According to r2SCAN+rVV10, the band of the rock of CH3 bonded to Si (the highest in wavenumber of 3 such; 3 modes per cell) at the reacting site after the step O-H* + SiMe3(NMe2) → O-SiMe3* + HNMe2 on hydroxylated (-111) surface of monoclinic ZrO2 with 4.5 bridging OH groups per nm² (in-plane cell area of 1.3 nm²) (remark: the product may have lower forms) has a fraction of the band's vibrational character from the assigned motion of 72 %.
According to DFT-PBEsol, a Ti atom occupying an Al lattice site in trigonal Al3Ni2 (P-3m1, No. 164) (Al site, Wyckoff position 2d) (remark: not checked against measurements) has a defect formation energy relative to the lowest-energy Ti site at the Ni-rich limit where a native defect becomes spontaneous of 0.37 eV, a defect formation energy relative to the lowest-energy Ti site at the Al-rich limit where a native defect becomes spontaneous of 0.98 eV and an E_f − E_f,min for Ti sites at mid-range chemical potentials of 0.67 eV.
At the LAK on r2SCAN geometries level, an O atom (bonded to 3 In and 1 Zn at 1.92 to 2.40 Å) in non-crystalline In–Ga–Zn oxide with [In]:[Ga]:[Zn] = 3:1:2 (pristine structure from quench run 1) (remark: such values missed their lab check; a learned potential made the glass) shows a ¹⁷O quadrupolar coupling constant C_Q of -2.39 MHz.
According to HSE06-D3(BJ)//r2SCAN+rVV10 with a ωB97M-V cluster correction, the reaction SiH2CH3* + H* → SiH2* + CH4(g) (elimination from an adsorbed fragment; the group's CH3 leaves with the other site's H) at two bonded surface atoms (Si-SiH2CH3 and Si-H) on silicon (110) passivated with hydrogen except at the sites involved (in-plane supercell area of 1.25 nm²) (remark: not checked against measurements; other bonds change too; the path's product lies well above the lowest) has a reaction energy ΔE with the products at infinite separation of 2.61 eV and a gaseous product desorption energy of 0.14 eV.
According to ωB97M-V/SMD//B3LYP-D4, the reaction of F⁻ with the Si(SiH3)3–Br cluster model of halogen-etched Si that breaks the Si–Br bond in water (with 3 extra explicit water molecules and 1 M etchant, via an associative route) (remark: this method missed its lab check; no saddle was found, so a constrained structure stands in for it) has a Gibbs free energy of TS2 (Si–Br bond cleavage) relative to the separated reactants at 25 °C of 3.9 kJ/mol.
According to DFT-r2SCAN, interstitial N at the (011) twin boundary in C54 TiSi2 (boundary solute density of one atom per 1.13 nm², a, b and c assigned from shortest to longest axis) (remark: not checked against measurements; the fracture surfaces are metastable) has a free-surface minus interface segregation energy per solute atom (Rice-Wang, negative = embrittling), with the most stable site on either fracture surface of -2.37 eV, an areal change in separation energy caused by the solute, for the most favorable site on either fracture surface of -0.34 J m⁻² and a surface segregation energy from an interstitial site in bulk TiSi2, solute at its most stable site on either fracture surface (negative if bound) of -2.68 eV.
According to RPBE on rescaled rev-vdW-DF2 geometries, substitutional N on one Si site 4.5 Å below the Si-terminated IrSi(011) surface (unit cell with b < a < c, N leaves the site during geometry optimization) (remark: the same calculation in rev-vdW-DF2 missed its lab check on pure metals) has a substitutional incorporation energy (N source: gaseous NH3 minus 3/2 H2, Si sink: crystalline Si) of 5.48 eV.
At the ωB97M-V//ωB97X-D3(BJ) level, the gas-phase dissociation MoCp2Me⁻ → MoCpMe⁻ + Cp (remark: not checked against measurements) shows a dissociation energy at 0 K of 4.33 eV.
According to r2SCAN+rVV10, tricarbonyl(trimethylenemethane)ruthenium adsorbed on a full inhibitor layer of acetic acid (bound by AcOH → C2H3O* + O* + ½ H2; 3.9 per nm²) on Mo (110), bare (A = 1.54 nm² per cell) (remark: not checked against measurements; the inhibitors move aside, over an unknown barrier) has an E_ads of the molecule (negative = bound) of -0.52 eV.
According to scalar-relativistic Hartree-Fock, the B–V pair (neutral atoms, isolated) (lowest state found, referenced to the free atoms) (remark: not checked against measurements) has a pair interaction energy at an interatomic distance of 1.4 Å of 4.500 eV, a pair interaction energy at an interatomic distance of 1.5 Å of 3.117 eV and a pair interaction energy at an interatomic distance of 1.6 Å of 1.916 eV.
According to r2SCAN+rVV10, the reaction P-O + NH3 → P-NH2 + H-O of one molecule with one P-O bond in Si32P4O74 model of phosphosilicate glass with one phosphorus atom per eight silicon atoms (one scissile bond of 1.58 Å selected for a low-lying transition state, with 4 O around the target P and 2 P around the leaving O, whose other bond is at 132° to it) (remark: barely checked against measurements; the glass is a bond-switching model; probably about 0.2 eV too low, to judge by coupled cluster on molecules) has an energy of the transition state with respect to the separated reactants (free molecule and glass) of 1.25 eV.
At the r2SCAN ΔSCF on r2SCAN+rVV10 geometries level, a C atom (bonded to 2 O and C, and to O of the surface) of intact adsorbed CF3COOH on hydroxylated monoclinic HfO2 (-111) facet with 2.3 terminal OH and 2.3 μ-OH groups per nm² (adsorbate coverage of 0.76 per nm²) (remark: its lab check passed, but had no case like this; at best metastable, as a reacted form is lower; a bond of the surface opens) shows a binding energy Eb of the carbon 1s level with respect to the vacuum level of the surface without adsorbates (calibrated to one measured line) of 294.50 eV.
At the transition-state theory on HSE06-D3(BJ)//r2SCAN+rVV10 level, the reaction Cl* + Si2H6 → SiH3* + SiH3Cl on chlorine-passivated Si0.5Ge0.5(100)-(2×1) surface with a single Cl on every dimer atom (1.22 nm² slab cell, gas phase at 10 Pa) (remark: r2SCAN+rVV10 missed its lab check on sticking probabilities; a lower, reacted state exists; one random arrangement of the alloy; with estimated vibrations) shows a log10 of the first-order rate constant for reaction of the adsorbed species, in s⁻¹, at 250 °C of -6.1.
According to LAK on r2SCAN geometries, an O atom (neighbours Ga at 1.87 Å (which has 5 O), Ga at 1.95 Å (5 O), In at 2.11 Å (3 O); 3.83 Å from the defect) at an O vacancy holding one H (charge 0; as H on metal; the missing O was bonded to 1 In and 3 Ga; nearest metals Ga at 2.1 Å, In at 2.1 Å, Ga at 2.3 Å, Ga at 2.4 Å and Ga at 3.3 Å) in amorphous oxide of In and Ga in the atomic ratio 1:2 (remark: not checked against measurements; a learned potential made the glass; this form is never the stable one in HSE06) has a one-third of the trace of the ¹⁷O hyperfine tensor of -42.5 MHz, a smallest-magnitude principal value of the ¹⁷O hyperfine tensor of -32.7 MHz, an oxygen-17 principal hyperfine parameter A of intermediate magnitude of -32.9 MHz and a ¹⁷O hyperfine principal value (largest in magnitude) of -61.8 MHz.
According to DFT-r2SCAN, a Ga atom (with a share of the trapped electrons; neighbours O at 1.85, 1.92 and 1.95 Å; nearest metal In at 2.62 Å; 2.16 Å from the defect) at an O vacancy holding one H (charge -1; as H on metal; the missing O was bonded to 1 In, 1 Ga and 2 Zn; nearest metals Zn at 1.8 Å, In at 2.0 Å, Ga at 2.2 Å, Zn at 2.3 Å and In at 3.4 Å) in non-crystalline InGaZnO4 formed by cooling at 270 kelvin per picosecond (remark: a learned potential made the glass; it may ionize in a larger cell; metals trap two of the electrons, and in HSE06 such forms are almost never as stable as charge +1; includes a lasting rearrangement of the glass) has a s-electron gain inside the atomic sphere vs. the same atom with no defect of 0.11.
According to transition-state theory on PBEsol with r2SCAN+rVV10's prefactor, a single molybdenum adatom at a close-packed step of W(110) (remark: the same calculation in r2SCAN+rVV10 missed its lab check on barriers) has an on-terrace surface-diffusion hopping rate per path at 25 °C of 0.0053 s⁻¹, an on-terrace surface-diffusion hopping rate per path at 100 °C of 4.5 s⁻¹, an on-terrace surface-diffusion hopping rate per path at 250 °C of 9700 s⁻¹ and an on-terrace surface-diffusion hopping rate per path at 400 °C of 690000 s⁻¹.
At the CCSD(T)//ωB97X-D3(BJ) level, gaseous ZrI (name: zirconium monoiodide) (remark: not checked against measurements; probably a little low, as the bonds to iodine come out too short) shows an anion VDE of 1.40 eV.
At the ωB97M-V//ωB97X-D3(BJ) level, the gas-phase dissociation CH2FCF3 → CF3CH2 + F (parent molecule: 1,1,1,2-tetrafluoroethane) (remark: not checked against measurements) shows a 0 K bond dissociation energy of 4.72 eV.
At the r2SCAN-D4//PBE0-D3(BJ) level, the gas-phase reaction Pb(OH) → Pb + OH (remark: not checked against measurements; spin-orbit coupling is treated only roughly) shows a bond strength as the dissociation enthalpy at T = 298 K of 268.4 kJ/mol.
At the a collision-limit estimate on PBE0-D3(BJ) level, the gas-phase reaction Ru(EtCp)Et(CO)2 → Ru(EtCp)Et(CO) + CO (remark: not checked against measurements) shows a log10(k∞,max/s⁻¹) at 200 °C of 0.3, a log10(k∞,max/s⁻¹) at 300 °C of 3.3 and a log10(k∞,max/s⁻¹) at 400 °C of 5.5.
At the rev-vdW-DF2 level, Ge in place of one Si atom 0.6 Å below the Si-terminated hexagonal MoSi2(10-11) surface shows a height h of Ge above the top atoms of the bare surface of -0.38 angstrom, an off-centre displacement of the germanium atom of 0.20 angstrom, a shortest Ge–Si distance of 2.60 angstrom, a shortest Ge–Mo distance of 2.65 angstrom, a partial charge on Ge from Bader analysis of -0.10 e and a max. host atom displacement of 0.03 angstrom.
At the RPBE//PBE0-D3(BJ) level, the gas-phase reaction Al(C2H5)2(EtCp) → Al(C2H5)2(CH3) + cyclo[C(CH2)CHCHCHCH] (remark: not checked against measurements) shows a reaction enthalpy ΔrH at T = 298 K of 86.2 kJ/mol.
At the PBE0-D3(BJ)//ωB97X-D3(BJ) level, gaseous GeCl3(OiPr) (name: trichloro(isopropoxy)germane) (remark: not checked against measurements) shows an IP_vert of 10.41 eV, an electron affinity (vertical) of 0.27 eV, an EA_ad of 1.67 eV and an anion VDE of 3.32 eV.
According to rev-vdW-DF2//r2SCAN+rVV10, bare Pt(111) following bromine adsorption, 7.5 × 10¹⁴ cm⁻² Br added (surface area of 0.80 nm² per cell) (remark: a rebuilt layer, which a real surface needn't reach; r2SCAN+rVV10 missed its lab check on level shifts; r2SCAN+rVV10's magnetism here may be an artefact) has a work function (WF) of 5.52 eV and a change in surface work function compared with the surface before modification of -0.41 eV.
According to ωB97M-V//ωB97X-D3(BJ), gaseous PH2(OMe) (name: methoxyphosphine) has a P(3p) character of the hole left by vertical ionisation of 64 %, a P(3s) character of the hole left by vertical ionisation of 15 %, a H(1s) character of the hole left by vertical ionisation of 11 %, an O(2p) character of the hole left by vertical ionisation of 5 % and a root-mean-square (RMS) radius of the orbital from which the electron is removed in vertical ionization of 1.5 angstrom.
According to ωB97M-V/SMD//B3LYP-D4, the aqueous cleavage of the Si-N bond of Si(NHSiH3)2(NH2)-NHSiH3 (a cluster model of silicon nitride) by HF2⁻ (3 further explicit waters, etchant at 1 mol/L, associative path) (remark: this method missed its lab check; probably overstates the barrier, as another protonated group would leave first; ωB97M-V's Si-N barriers are far below those from measured etch rates) has a gas-phase ΔEel part of the activation Gibbs energy at 25 °C of 79.3 kJ/mol, an implicit-solvent correction to the activation free energy at 25 °C of 6.0 kJ/mol, a ZPE part of the Gibbs barrier (25 °C) of -10.1 kJ/mol, a thermal enthalpy contribution to ΔG‡ at 25 °C of -5.2 kJ/mol and an entropy term (-TΔS) of the free energy barrier at 25 °C of 9.9 kJ/mol.
According to RPBE at r2SCAN's lattice, a pair made of an O monovacancy and H in an interstitial position in sapphire (aluminum(III) oxide) (charge +1, C2 symmetry, local vibrational mode: the 2nd highest of 3) (remark: the H fills the vacancy) has a harmonic frequency ω of 1138 1/cm.
According to DFT-r2SCAN, an O atom (bonded to 1 In, 1 Ga and 2 Zn; 2.74 Å from the defect) at interstitial H (charge -1; as a hydroxyl; nearest metals Ga at 2.3 Å, Zn at 2.4 Å, Zn at 2.5 Å, Zn at 2.5 Å and In at 3.1 Å) in non-crystalline In–Ga–Zn oxide with [In]:[Ga]:[Zn] = 1:1:2 (remark: such values missed their lab check; a learned potential made the glass; it may ionize in a larger cell; metals trap two of the electrons, and in HSE06 such forms are almost never as stable as charge +1) has a ¹⁷O quadrupolar coupling constant C_Q of -2.22 MHz and a quadrupolar asymmetry parameter ηQ of 0.88.
At the ωB97X-D3(BJ) level, the reactant-side complex (gas-phase ligand exchange, RuF5 + SiH2Cl2 → RuHF4 + SiHCl2F) (multiplicity = 4) shows a ΔS with respect to the free reactants at 298 K and 1 bar of -158.6 J/(mol K), a r(Ru–Cl) for the extra bond linking the two reactants of 2.48 angstrom, a Ru-Cl MBO (additional reactant–reactant bond) of 0.55, an overall charge on the first reactant's atoms by Hirshfeld (stockholder) partitioning of -0.22 e and a total spin population on the atoms of the first reactant of 3.00.
At the DFT-PBEsol level, the surface vacancy on fcc Ir(110) (bigger slab supercell, 160 atomic sites, without reconstruction) (remark: the same calculation in r2SCAN missed its lab check on pure metals' adatoms) shows a migration barrier along [-110] of 1.66 eV and a migration energy barrier transverse to [-110] of 1.66 eV.
At the ωB97X-D3(BJ) level, the TS of the addition reaction VOCl3(g) + CH3OH(g) → V(CH3O)(OH)Cl3(g) (on the S = 0 spin surface) shows an imaginary frequency ν‡ (absolute value) of 1466 1/cm and an overall charge on the first reactant's atoms by Hirshfeld (stockholder) partitioning of -0.07 e.
According to DFT (LDA), S-doped wurtzite ZnO (2.08% anion substitution) (fully relaxed Zn48O47S supercell, single-domain) (remark: not checked against measurements) has an e33 of 1.30 C/m2, an e31 of -0.67 C/m2, an e15 of -0.52 C/m2 and an e31,f piezoelectric coefficient of a substrate-clamped film of -1.34 C/m2.